First-principles data

Q: What does r2SCAN give for an Ir-for-Pt substitution (Ir_{Pt}) in PtSi2 (Pnnm, No. 58) (1 out of 8)?
A: The density of states within about 0.4 eV of the Fermi level is 0.313 states/eV per atom.

Task: estimate the HSE06 result for a Zr-for-Hf substitution (Zr_{Hf}) (next to 6 Au and 4 Rh) in Hf2RhAu3 (P4mm, No. 99) (1 out of 8).
Answer: density of states within about 0.4 eV of the Fermi level 0.340 states/eV per atom

Q: What does PBEsol give for a neutral Ca-on-Pd antisite (site 2 of 4) in CaMg2Pd9 (P4/mmm) (24-atom cell)?
A: The density of states within about 0.4 eV of the Fermi level is 0.676 states/eV per atom.

Q: What does HSE06 give for Ta4Co7RuAl4 (P-43m)?
A: The density of states within about 0.4 eV of the Fermi level is 0.180 states/eV per atom, the spin polarisation near the Fermi level is 87.70 % and the largest spin moment on one atom is 1.393 μB.

Q: What does PBEsol give for the neutral Sn vacancy (V_{Sn}) (site 2 of 3) in Sn3SbBi3 (P-1, No. 2) (28 atoms/cell)?
A: The density of states within about 0.4 eV of the Fermi level is 0.552 states/eV per atom.

Task: estimate the HSE12s result for a neutral Sb vacancy (site 1 of 2) in ScSb (P63/mmc) (32-atom cell).
Answer: density of states within about 0.4 eV of the Fermi level 0.248 states/eV per atom

Q: What does HSE06 give for CdPd8Te6 (Pm, No. 6) (middle impurity pair)?
A: The density of states within about 0.4 eV of the Fermi level is 0.370 states/eV per atom.

Task: estimate the r2SCAN result for a Zr-for-U substitution (Zr_{U}) in UWB4 (Cmmm, No. 65) (1 out of 4).
Answer: density of states within about 0.4 eV of the Fermi level 0.439 states/eV per atom, spin polarisation near the Fermi level 23.37 % and largest spin moment on one atom 1.724 μB

Q: What does HSE12 give for Mg substituting for Sc in ScBiRu2O6 (R3) (1 in 4) (remark: doubtful: the average over energy may be far from the value at the Fermi level itself, and can even change the other way)?
A: The density of states within about 0.4 eV of the Fermi level is 0.227 states/eV per atom.

Task: estimate the PBEsol+SOC result for a Cl-for-O substitution (Cl_{O}) in Rb2AcOsO6 (Fm-3m, No. 225) (dopant: Cl, 16.7%).
Answer: density of states within about 0.4 eV of the Fermi level 0.537 states/eV per atom

Q: What does PBEsol give for Mo3Ge4Si2 (C2/m, No. 12)?
A: The density of states within about 0.4 eV of the Fermi level is 0.204 states/eV per atom.

Task: estimate the r2SCAN result for Ag substituting for Pd (12-fold site) in Pd5InGe (P4/mmm) (1 in 20).
Answer: density of states within about 0.4 eV of the Fermi level 0.272 states/eV per atom

Task: estimate the LDA result for a Sb-for-Zr substitution (Sb_{Zr}) in ZrTiTe4 (P2/m, No. 10) (1 out of 4).
Answer: density of states within about 0.4 eV of the Fermi level 0.400 states/eV per atom

Q: What does r2SCAN give for Co2AgAl4 (R3m, No. 160)?
A: The density of states within about 0.4 eV of the Fermi level is 0.452 states/eV per atom, the spin polarisation near the Fermi level is -29.99 % and the largest spin moment on one atom is 1.557 μB.

Q: What does HSE12s give for a neutral Cu-on-Zr antisite in ZrTiCu2Si4 (P4mm) (32-atom cell)?
A: The density of states within about 0.4 eV of the Fermi level is 0.285 states/eV per atom.

Task: estimate the PBEsol result for the neutral Zr vacancy (V_{Zr}) in ZrCrGe (P31m, No. 157) (27 atoms/cell).
Answer: density of states within about 0.4 eV of the Fermi level 0.722 states/eV per atom, spin polarisation near the Fermi level -0.57 %, net spin moment of the cell 15.41 μB and largest spin moment on one atom 1.913 μB